DFT results

When the 193Ir Mössbauer spectrum of orthorhombic Nb2MnIr5 (#38) is calculated with DFT-r2SCAN, the site-averaged isomer shift δIS (rel. to Ir metal) is 0.73 mm/s. We ran DFT-r2SCAN on the 193Ir Mössbauer spectrum of orthorhombic Nb3WIr4 (#47) and found that its site-averaged isomer shift δIS (rel. to Ir metal) is 1.01 mm/s. When the 193Ir Mössbauer spectrum of tetragonal W2FeIr9 (#123) is calculated with DFT-r2SCAN, the site-averaged isomer shift δIS (rel. to Ir metal) is 0.39 mm/s. We ran DFT-r2SCAN on the 193Ir Mössbauer spectrum of triclinic Bi3IrO7 (#2) and found that its site-averaged isomer shift δIS (rel. to Ir metal) is -0.35 mm/s. When the 193Ir Mössbauer spectrum of monoclinic Ca2Ir2AlSn3 (#8) is calculated with DFT-r2SCAN, the site-averaged isomer shift δIS (rel. to Ir metal) is 0.24 mm/s. We ran DFT-r2SCAN on the 193Ir Mössbauer spectrum of tetragonal Y2TiIr4Ge3 (#115) and found that its site-averaged isomer shift δIS (rel. to Ir metal) is 0.43 mm/s. We ran DFT-r2SCAN on the 193Ir Mössbauer spectrum of TaNbIr2Sn2 (Pm) and found that its site-averaged isomer shift δIS (rel. to Ir metal) is 1.08 mm/s. When the 193Ir Mössbauer spectrum of tetragonal Sc2VIr5B2 (#127) is calculated with DFT-r2SCAN, the site-averaged isomer shift δIS (rel. to Ir metal) is 0.35 mm/s.